We ran HSE12 on D03 Cu3Al and found that its electronic DOS in a window of about ±0.4 eV centered on the Fermi energy is 0.213 states/eV per atom.
We ran v2-sregTM on cubic Sc2Ni6B [No. 225] and found that its calculated band gap is 0.00 eV.
When the (0001) surface of MnPt2Sn4 [R-3m] (9.1 Å film) is calculated with GGA-PBEsol, the vacuum work function is 3.96 eV.
When monoclinic Hf3VS4Se4 [No. 6] is calculated with HSE06+D3(BJ), the net spin moment is 0.10 μB/atom.